Simulation summary

crystal	space group	method	remark	formation energy [eV per atom]
YLu3Co4C4	I-42m	BEEF-vdW	-	-0.34
Mg3Sn3S2Se4	P-3m1	PET-OMAD-S (machine-learned potential)	-	-0.88
barium hexafluoronickelate(IV)	R-3m	GGA-PBEsol	-	-2.48
Ta2AgCl12	P-1	r2SCAN+D3(BJ)	-	-1.39
Hf2MnN	Cmcm	PET-OMat-S (machine-learned potential)	-	-0.87
Ba2PdPtTe2	Pc	DFT-LDA	doubtful: it includes the strain energy of another functional's geometry	-1.16
IrPdSi	F-43m	SOGGA	-	-0.63
Zr2FeZn	P4/mmm	HSE	-	-0.14
Rh2In2Sn	P-3m1	DFT-LDA	doubtful: it includes the strain energy of another functional's geometry	-0.43
A15 vanadium-gallium	-	vdW-DF3-opt1	-	-0.19
ZrW2C	P6_3/mmc	GGA-PBEsol	-	0.01
RbKAuAs	P2_1/m	r2SCAN+D4	doubtful: it includes the strain energy of another functional's geometry	-0.58